Simulation summary

Formula; Case; Functional; Remark; Bond dissociation energy D_0 [eV]
reaction InH(NH₂)₂(g) → InH(NH₂)(g) + NH₂(g); -; B2GP-PLYP-D3(BJ)//ωB97X-D3(BJ); not checked against measurements; 3.14
gas-phase dissociation YCl2(OiPr) → YCl2 + OiPr; -; r²SCAN-D4//ωB97X-D3(BJ); not checked against measurements; 4.94
the gas-phase dissociation AlH3(C2H4) → AlH2(C2H4) + H; -; ωB97M-V//ωB97X-D3(BJ); not checked against measurements; 2.86
ReCl₃ + O channel of gas-phase ReOCl₃ dissociation; -; ωB97M-V//ωB97X-D3(BJ); not checked against measurements; 6.14
BO + Cl channel of gas-phase BOCl dissociation; -; PBE0-D3(BJ)//ωB97X-D3(BJ); not checked against measurements; 5.16
gas-phase dissociation 1,3,5-C6H3F3 → C6H3F2 (SMILES Fc1c[c]cc(F)c1) + F; parent molecule: 1,3,5-trifluorobenzene; ωB97M-V//ωB97X-D3(BJ); not checked against measurements; 5.49
the gas-phase dissociation Fe(O2CH) → Fe + O2CH; -; CCSD(T)//ωB97X-D3(BJ); "not checked against measurements; a ground state's spin is unsure"; 3.94
WOF₃ + F channel of gas-phase WOF₄ dissociation; -; r²SCAN-D4//ωB97X-D3(BJ); not checked against measurements; 5.75
gas-phase dissociation Ir(MeCp)(chd) → Ir(MeCp) + chd; chd: 1,3-cyclohexadiene; PBE0-D3(BJ)//ωB97X-D3(BJ); not checked against measurements; 4.95
gas-phase dissociation InMe2(StBu) → InMe2 + StBu; -; PBE0-D3(BJ)//ωB97X-D3(BJ); not checked against measurements; 3.14
reaction VO₂(OH)(g) → VO₂(g) + OH(g); -; r²SCAN-D4//ωB97X-D3(BJ); not checked against measurements; 4.73
Ta(CF₃)Cl₃ + Cl channel of gas-phase Ta(CF₃)Cl₄ dissociation; -; ωB97M-V//ωB97X-D3(BJ); not checked against measurements; 3.64
HfCl₂(NH₂) + Cl channel of gas-phase HfCl₃(NH₂) dissociation; -; PBE0-D3(BJ)//ωB97X-D3(BJ); not checked against measurements; 5.22
the gas-phase dissociation GeCl3(dmp) → GeCl2(dmp) + Cl; dmp: 3-dimethylaminopropyl; ωB97M-V//ωB97X-D3(BJ); not checked against measurements; 3.77
gas-phase dissociation SiCl3(OPh) → SiCl2(OPh) + Cl; -; r²SCAN-D4//ωB97X-D3(BJ); not checked against measurements; 4.67
the gas-phase dissociation MoO2ClBr → MoO2Cl + Br; -; PBE0-D3(BJ)//ωB97X-D3(BJ); not checked against measurements; 3.61
reaction Mg(CF₃)₂(g) → Mg(CF₃)(g) + CF₃(g); -; r²SCAN-D4//ωB97X-D3(BJ); not checked against measurements; 2.45
the gas-phase dissociation SiHMe3 → SiMe3 + H; -; CCSD(T)//ωB97X-D3(BJ); not checked against measurements; 4.01
the gas-phase dissociation Ni(OH)(acac) → Ni(OH) + acac; acac: acetylacetonato; ωB97M-V//ωB97X-D3(BJ); not checked against measurements; 4.13
dissociation of gaseous P(NH₂) into P and NH₂; -; PBE0-D3(BJ)//ωB97X-D3(BJ); "not checked against measurements; a ground state's spin is unsure"; 3.19
TaF₄(CO) + F channel of gas-phase TaF₅(CO) dissociation; -; ωB97M-V//ωB97X-D3(BJ); not checked against measurements; 5.98
the gas-phase dissociation CH3CF3 → CF3 + CH3; parent molecule: 1,1,1-trifluoroethane; B2GP-PLYP-D3(BJ)//ωB97X-D3(BJ); not checked against measurements; 4.26
gas-phase dissociation CaMe → Ca + CH3; -; r²SCAN-D4//ωB97X-D3(BJ); not checked against measurements; 1.69
reaction Pt(CO)₂(OH₂)(g) → Pt(CO)₂(g) + H₂O(g); -; ωB97M-V//ωB97X-D3(BJ); not checked against measurements; 0.09